Calculated properties

r²SCAN gives a (1 0 5)-oriented surface of B₂C₂Y (space group I4/mcm) a surface energy γ of 1.89 J/m2.

HSE predicts that CaCo₂NiO₆ (space group Pnma) has a computed energy gap of 1.75 eV.

r²SCAN predicts that Y5ZnSb4 (space group I4/m) has a V/N of 29.3 Å³ per atom.

HSE gives TlBiW2O8 (space group C2/c) a computed minimum direct band gap of 3.76 eV and a computed E_g^SOC of 3.48 eV.

r²SCAN gives K₁₂O₆Ta (space group R-3) a compression modulus of 4 GPa.

r²SCAN predicts that C₃CrHf₂ (space group P6₃/mmc) has a compression modulus of 235 GPa.

HSE06 with spin-orbit coupling predicts that cesium lead fluoride (space group Ima2) has a fraction of the CBM spin texture along a single axis (HSE06) of 88 %, a CB-edge spin splitting Δ_c from HSE06 of 58 meV, an E_g (HSE06+SOC) of 4.68 eV, a valence-band-edge spin splitting calculated with HSE06 of 34 meV, a linear-in-k spin-splitting parameter of the conduction band edge from HSE06 of 0.50 eV Å and a HSE06 overall share of conduction-band-edge spins along a single axis of 75 %.

r²SCAN+rVV10 gives RbLi2I3 (space group Imm2) a net spin moment of 0.00 μ_B/atom.

r²SCAN gives LaNb₃O₁₄Pb₃Ti (space group P1) a net spin moment of 0.00 μ_B/atom.

r²SCAN predicts that ScAlB4 (space group P6/mmm) has a ρ_calc of 3.48 g/cc, a formation energy with respect to competing phases of 56 meV atom⁻¹, a cohesive energy of the solid of 5.88 eV per atom and a N(E_F) of 0.18 per eV per atom.

rev-vdW-DF2 predicts that GeSb2PTeI3 (space group R3m) has a heat of formation of -0.17 eV per atom.

r²SCAN gives AgN₄Pa₃S₂ (space group R3m) a shear modulus μ of 22 GPa and a modulus of elasticity of 63 GPa.